compound & space group & functional & bulk modulus B [GPa] \\
\hline
hafnium titanium oxide HfTi$_3$O$_8$ & P$\bar{1}$ & r²SCAN & 147 \\
yttrium nickel indium germanide Y$_2$Ni$_4$InGe$_3$ & P$\bar{4}$m2 & r²SCAN & 127 \\
magnesium manganese titanium oxide Mg$_{30}$MnTiO$_{32}$ & P4/mmm & r²SCAN+U & 166 \\
zirconium palladium phosphide Zr$_5$Pd$_9$P$_7$ & Amm2 & r²SCAN & 157 \\